According to r2SCAN, monoclinic Sr<sub>2</sub>AgZnN (P2<sub>1</sub>/m) has a volume of 24.0 Å³ per atom. At the r2SCAN level, hexagonal HfTi<sub>6</sub>Sn<sub>6</sub> (P6/mmm) shows a formation energy per atom of -0.39 eV atom⁻¹. According to r2SCAN+rVV10, monoclinic Rb<sub>2</sub>(OH)Br (P2<sub>1</sub>/m) has an electron DOS mass m<sub>de</sub> of 0.40 m_0, an effective density of states in the conduction band at 300 K of 6.3e+18 cm⁻³, a spacing of the two lowest CBs of 1.49 eV, an effective mass (holes) of 15 m_0, a hole DOS effective mass of 29 m_0 and an effective density of states in the valence band at 300 K of 3.8e+21 cm⁻³. At the r2SCAN level, Sc6Pd5Zn (Cmmm) shows a real part ε<sub>1</sub> of the complex permittivity for 633 nm light of -4.7 and an imaginary part of the dielectric constant at a wavelength of 633 nm of 6.2. At the r2SCAN level, tetragonal La<sub>2</sub>Pt<sub>4</sub>Al<sub>3</sub>Sn (P-4m2) shows a volume of 20.3 Å³ per atom. At the r2SCAN level, Ca2Pd3GaSi4 (P-4m2) shows an imaginary part of the dielectric constant due to interband transitions at 3 eV of 9.7 and an imaginary part of the dielectric constant due to interband transitions at 5 eV of 7.1. According to r2SCAN, Li3Mg2SbS6 (C2/m) has an E<sub>hull</sub> of 16 meV atom⁻¹, a cohesive energy (E<sub>coh</sub>) of 3.58 eV atom⁻¹, a density of 2.96 g/cm3 and a DFT+SOC formation energy of -1.204 eV atom⁻¹. At the r2SCAN+rVV10 level, monoclinic LiAl<sub>2</sub>Br<sub>8</sub> (C2/m) shows a shortest Al–Br bond length of 2.30 Å and a shortest Li–Br bond length of 2.67 Å. At the r2SCAN level, tetragonal CaScCu<sub>2</sub> (P4/mmm) shows a number of 3d electrons per scandium atom in filled states of 2.1, an occupied Sc 3d band center relative to the Fermi level of -1.84 eV, a number of 3d electrons per copper atom in filled states of 9.7 and an occupied Cu 3d band center relative to the Fermi level of -3.17 eV. According to r2SCAN, cubic Li<sub>2</sub>PtIn (F-43m) has a shear modulus G of 24.2 GPa, an E of 66.0 GPa, a ν of 0.36, a density of 8.49 g/cm3, a bulk modulus −V(∂P/∂V) of 80.7 GPa and a universal anisotropy index A^U of 4.4. At the r2SCAN level, Pd2AgBi (P4/mmm) shows a volume of 18.4 Å³ per atom. At the r2SCAN level, tetragonal Sc<sub>5</sub>Ir<sub>4</sub>Sn (P4/mmm) shows a DOS(E<sub>F</sub>) (with SOC) of 0.23 per eV per atom.